First-principles data

Crystal	Space group	Method	Result
MgZn5Al	Pnma	r2SCAN	average Bader volume per Mg atom 7.0 Å³; average Bader volume per Zn atom 17.8 Å³; average Bader volume per Al atom 13.8 Å³
Au3 Sb2	#72	r2SCAN	average Bader volume per Au atom 22.4 Å³; average Bader volume per Sb atom 22.8 Å³
O1 P3 S4 Y8	#166	r2SCAN	average Bader volume per Y atom 15.2 Å³; average Bader volume per P atom 28.9 Å³; average Bader volume per O atom 17.4 Å³; average Bader volume per S atom 27.5 Å³
Al5 Ga3 La2	#115	r2SCAN	average Bader volume per La atom 23.7 Å³; average Bader volume per Ga atom 23.4 Å³; average Bader volume per Al atom 17.9 Å³
Cr2 K2 Pu1 S6	#12	r2SCAN	average Bader volume per K atom 21.7 Å³; average Bader volume per Cr atom 10.0 Å³; average Bader volume per Pu atom 18.7 Å³; average Bader volume per S atom 28.7 Å³
Ag3 Cl2 F6 Si1	#12	r2SCAN	average Bader volume per Ag atom 18.0 Å³; average Bader volume per Si atom 2.3 Å³; average Bader volume per Cl atom 24.0 Å³; average Bader volume per F atom 13.1 Å³
Ge1 Mg2 Rh1 Si1	#12	r2SCAN	average Bader volume per Mg atom 6.3 Å³; average Bader volume per Rh atom 24.7 Å³; average Bader volume per Ge atom 31.4 Å³; average Bader volume per Si atom 16.5 Å³
LaMn3Ge2	P63/mmc	r2SCAN	average Bader volume per La atom 23.6 Å³; average Bader volume per Mn atom 14.6 Å³; average Bader volume per Ge atom 24.1 Å³
Li2TlInTe4	I-4	r2SCAN+rVV10	average Bader volume per Li atom 4.0 Å³; average Bader volume per Tl atom 29.8 Å³; average Bader volume per In atom 24.6 Å³; average Bader volume per Te atom 50.8 Å³
Sc2Mn2GeSiC	Cm	r2SCAN	average Bader volume per Sc atom 10.9 Å³; average Bader volume per Mn atom 12.5 Å³; average Bader volume per Ge atom 22.3 Å³; average Bader volume per Si atom 20.7 Å³; average Bader volume per C atom 14.1 Å³
Al1 Ga1 Si2 Sr3	#44	r2SCAN	average Bader volume per Sr atom 21.5 Å³; average Bader volume per Ga atom 28.9 Å³; average Bader volume per Al atom 17.0 Å³; average Bader volume per Si atom 40.8 Å³
CuTe2 (copper ditelluride)	#58	r2SCAN+rVV10	average Bader volume per Cu atom 13.6 Å³; average Bader volume per Te atom 30.0 Å³
O8 Pt3 Sr2	#12	r2SCAN	average Bader volume per Sr atom 17.9 Å³; average Bader volume per Pt atom 13.4 Å³; average Bader volume per O atom 13.5 Å³
C8H13NO7	#2	r2SCAN+rVV10	average Bader volume per C atom 7.4 Å³; average Bader volume per H atom 4.1 Å³; average Bader volume per O atom 15.7 Å³; average Bader volume per N atom 11.8 Å³
scheelite hafnium germanate	-	r2SCAN	average Bader volume per Hf atom 9.5 Å³; average Bader volume per Ge atom 6.8 Å³; average Bader volume per O atom 11.4 Å³
RhPdBi6	C2/m	r2SCAN+rVV10	average Bader volume per Rh atom 20.8 Å³; average Bader volume per Pd atom 21.1 Å³; average Bader volume per Bi atom 31.2 Å³
In9 La11 Pt4	#65	r2SCAN	average Bader volume per La atom 24.4 Å³; average Bader volume per Pt atom 28.4 Å³; average Bader volume per In atom 32.8 Å³
In7GaBi2	C2/c	r2SCAN+rVV10	average Bader volume per In atom 26.1 Å³; average Bader volume per Ga atom 21.2 Å³; average Bader volume per Bi atom 34.0 Å³
Mg2CuAg	P4/mmm	r2SCAN	average Bader volume per Mg atom 6.1 Å³; average Bader volume per Cu atom 25.3 Å³; average Bader volume per Ag atom 29.2 Å³
Ni2RhZnC	P4/mmm	r2SCAN	average Bader volume per Ni atom 10.8 Å³; average Bader volume per Rh atom 15.0 Å³; average Bader volume per Zn atom 11.9 Å³; average Bader volume per C atom 7.5 Å³
Mn1 N2 Pu2 Te2	#12	r2SCAN	average Bader volume per Mn atom 11.6 Å³; average Bader volume per Pu atom 19.2 Å³; average Bader volume per N atom 12.8 Å³; average Bader volume per Te atom 33.9 Å³
Ga21 Ni10 Y4	#12	r2SCAN	average Bader volume per Y atom 14.5 Å³; average Bader volume per Ni atom 14.4 Å³; average Bader volume per Ga atom 15.6 Å³
Zn2Se3O8	C2/c	r2SCAN	average Bader volume per Zn atom 9.3 Å³; average Bader volume per Se atom 16.2 Å³; average Bader volume per O atom 14.5 Å³
C1 Fe2 Ga1 Y1	#63	r2SCAN	average Bader volume per Y atom 14.0 Å³; average Bader volume per Fe atom 13.3 Å³; average Bader volume per Ga atom 16.7 Å³; average Bader volume per C atom 14.2 Å³